First-principles data

Compound; Symmetry; Case; Functional; Result
H-type La2Si2O7; P-1; (100) surface, ending in O over Si, O, LaO, La, 6 O, LaSi, 2 Si and O; r2SCAN; out-of-plane displacement of outer oxygen atoms (positive away from the slab centre) 0.58 Å
Y2NiPt3Ge4; P-4m2; (112) surface plane, top layer PtGe, then Y2NiPtGe2; r2SCAN; "out-of-plane displacement of outer platinum atoms (positive away from the slab centre) -0.30 Å; out-of-plane displacement of outer germanium atoms (positive away from the slab centre) -0.10 Å"
(NH4)2VOF4; Pna2_1; (100) surface plane, top layer a half-occupied layer of H, then NH2 (out of NH2V), O, 2 F (out of HF2), H (out of HF2), V (out of NH2V), H, H, a half-occupied layer of H and H; r²SCAN+U+rVV10; out-of-plane displacement of outer hydrogen atoms (positive away from the slab centre) -0.19 Å
Nb3Te; Pm-3n; (110) surface plane, top layer a half-occupied layer of Te, then Nb; r2SCAN; out-of-plane displacement of outer tellurium atoms (positive away from the slab centre) 0.00 Å
Ba2TmCu3O7; Pmmm; (011) surface, ending in half a plane of O over O and Cu; r2SCAN; out-of-plane displacement of outer oxygen atoms (positive away from the slab centre) -0.12 Å
Na2Hf(OH)6; R-3; (01-12) surface plane, top layer H, then O and Na; r²SCAN+rVV10; out-of-plane displacement of outer hydrogen atoms (positive away from the slab centre) 0.11 Å
lacunar spinel GaTi4S8; -; (110) surface plane, top layer S (out of TiS), then a half-occupied layer of S, Ti (out of TiS), GaTi2S4, TiS, 2 S, TiS and GaTi2S4; r2SCAN; out-of-plane displacement of outer sulfur atoms (positive away from the slab centre) 0.02 Å
Ba10(PO4)6S; P-3; (01-12) surface, ending in BaO (out of Ba3O) over O, O (out of PO3), half a plane of Ba, PO2 (out of PO3), 2 Ba (out of Ba3O) and Ba; r2SCAN; "out-of-plane displacement of outer barium atoms (positive away from the slab centre) -0.16 Å; out-of-plane displacement of outer oxygen atoms (positive away from the slab centre) -0.02 Å"
Ba4Mg(CN2)4F2; P2_1/c; (001) surface plane, top layer BaN2, then C; r2SCAN; "out-of-plane displacement of outer nitrogen atoms (positive away from the slab centre) -0.15 Å; out-of-plane displacement of outer barium atoms (positive away from the slab centre) -0.09 Å"
BaMnSbF; P4/nmm; (101) surface, ending in Ba over MnF; r²SCAN+rVV10; out-of-plane displacement of outer barium atoms (positive away from the slab centre) -0.25 Å
beta-MoNi4; -; (121) surface plane, top layer MoNi4, then MoNi4; r2SCAN; "out-of-plane displacement of outer nickel atoms (positive away from the slab centre) -0.03 Å; out-of-plane displacement of outer molybdenum atoms (positive away from the slab centre) -0.09 Å"
YScSb; P4/nmm; (100) surface plane, top layer YScSb, then YScSb; r2SCAN; "out-of-plane displacement of outer yttrium atoms (positive away from the slab centre) -0.04 Å; out-of-plane displacement of outer scandium atoms (positive away from the slab centre) 0.06 Å; out-of-plane displacement of outer antimony atoms (positive away from the slab centre) -0.01 Å"
CaCoN3; C2/m; (010) surface plane, top layer CaCoN3, then CaCoN3; r2SCAN; "out-of-plane displacement of outer cobalt atoms (positive away from the slab centre) 0.02 Å; out-of-plane displacement of outer calcium atoms (positive away from the slab centre) -0.24 Å"
SrPtIn; Pnma; (100) surface plane, top layer Sr, then In; r2SCAN; out-of-plane displacement of outer strontium atoms (positive away from the slab centre) -0.11 Å
ordered Cd0.5Zn0.5Te; P-4m2; (001) surface plane, top layer a half-occupied layer of Cd, then Te; r²SCAN+rVV10; out-of-plane displacement of outer cadmium atoms (positive away from the slab centre) -1.41 Å
full-Heusler Co2VSi; -; (100) surface plane, top layer a half-occupied layer of Co, then VSi; r2SCAN; out-of-plane displacement of outer cobalt atoms (positive away from the slab centre) -0.24 Å
Ti2MoC3; Pnma; (010) surface plane, top layer Ti2MoC3, then Ti2MoC3; r2SCAN; "out-of-plane displacement of outer titanium atoms (positive away from the slab centre) -0.08 Å; out-of-plane displacement of outer molybdenum atoms (positive away from the slab centre) -0.17 Å; out-of-plane displacement of outer carbon atoms (positive away from the slab centre) 0.04 Å"
tokyoite (Ba2MnV2O8(OH)); -; (10-1) surface plane, top layer 2 O (out of BaO2), then Ba (out of BaO2) and 2 V; r²SCAN+U; out-of-plane displacement of outer oxygen atoms (positive away from the slab centre) -0.11 Å
BaIn; Cmcm; (001) surface plane, top layer BaIn, then BaIn; r2SCAN; "out-of-plane displacement of outer barium atoms (positive away from the slab centre) 0.18 Å; out-of-plane displacement of outer indium atoms (positive away from the slab centre) -0.09 Å"
Sn4P3; R-3m; (10-11) surface plane, top layer P, then Sn, Sn, P and Sn; r2SCAN; out-of-plane displacement of outer phosphorus atoms (positive away from the slab centre) -0.05 Å
ZnBeO2; I-42d; (110) surface plane, top layer O, then ZnBe; r2SCAN; out-of-plane displacement of outer oxygen atoms (positive away from the slab centre) -0.04 Å
Ag2RhF5; Cmcm; (001) surface plane, top layer AgF2, then RhF; r2SCAN; out-of-plane displacement of outer silver atoms (positive away from the slab centre) -0.25 Å
BaIr2Si2; P2_1/c; (110) surface plane, top layer Ba, then BaSi; r2SCAN; out-of-plane displacement of outer barium atoms (positive away from the slab centre) 0.04 Å
DyZn2; Imma; (101) surface, ending in 2 Zn over Dy; r2SCAN; out-of-plane displacement of outer zinc atoms (positive away from the slab centre) -0.04 Å